Calculated properties

Calculations on RuPdSi4 (R-3m) with MACE-MPA-0 (machine-learned potential) yield a volume of 15.8 Å³/atom.
Calculations on an atomically thin sheet of SnSSe (P6_3mc, no. 186) (1-layer) with optB86b-vdW (remark: doubtful) yield an ionization potential of 6.43 eV.
With rSCAN, we obtain for neutral antisite W on the Mo sublattice (WMo) (site 2 of 2) in W2Mo2SSe7 (P3m1, no. 156) (36-atom simulation cell, with respect to the elemental phases) (remark: doubtful: it includes the strain energy of another functional's geometry) a formation energy of 0.41 eV.
Calculations on the (111) surface of AuSn2 (Fm-3m) (11.6 Å film) with GGA-PBEsol yield a surface energy of 0.47 J/m2.
Calculations on Pt2Ag2MgPb (Imm2, no. 44) with DFT-LDA yield a density of states within about 0.4 eV of the Fermi level of 0.379 states/eV per atom and an energy of mixing from PtAgPb and PtAgMg in the Imma structure of -9.522 meV/atom.
With GGA-PBEsol, we obtain for a (100)-oriented HfGeO4 surface (Cmmm, no. 65) (9.7 Å thick film) a mean distance to the nearest neighbour of 1.911 Å, a distance between the film's outermost nuclei of 9.173 Å and a shortest distance between two atoms of 1.811 Å.
Calculations on a (001) film of CaGe (about 8 Å thick, with Sc for the outermost Ca) with r²SCAN (remark: doubtful) yield a density of states within about 0.2 eV of the Fermi level of 0.226 states/eV per atom.
With r²SCAN, we obtain for S substituting for N (next to 1 Cr and 5 Ti) in Ti3CrN4 (P4/mmm) (1 in 16) a substitution energy of 3.06 eV.
Calculations on V substituting for Se in MgSeO4 (Cmcm) (1 in 6) with GGA-PBE yield a net spin moment of the cell of 1 μB and a largest spin moment on one atom of 0.168 μB.
Calculations on Ga3AlAs4 (Cm, no. 8) with GGA-PBE yield a calculated band gap of 0.47 eV. When Ga0.75Al0.25As (alloy, F-43m) is measured, the band gap is 1.81 eV (film, 300 K, direct, reflectivity).
Calculations on Ca6CoNiTi2O12 (R32) with GGA-PBEsol yield a formation energy of -2.68 eV/atom.
With GGA-PBE, we obtain for TaNb5O15 (P1, no. 1) (remark: doubtful: it includes the strain energy of another functional's geometry) an energy of mixing from Ta2O5 and Nb2O5 in the Cm structure of -2.651 meV/atom.
With PBE+rVV10L, we obtain for Hf2TiCN2 (Imm2, no. 44) a density of states within about 0.2 eV of the Fermi level of 0.323 states/eV per atom.
Calculations on neutral antisite Si on the Co sublattice (SiCo) in Co2NiSi6 (Immm, no. 71) (36-atom simulation cell, with respect to the elemental phases) with r²SCAN yield a formation energy of 3.27 eV.
Calculations on neutral interstitial N (N_i) in Al2NP (R3m, no. 160) (supercell size: 28 atoms) with GGA-PBEsol (remark: doubtful: the moment doesn't fit the electron count, so bands are partly filled on this k-mesh) yield a calculated gap between filled and empty levels of 0.000 eV.
Calculations on the (0001) surface of Zr3CN (R-3) (5.3 Å film) with GGA-PBEsol yield a surface energy of 2.97 J/m2.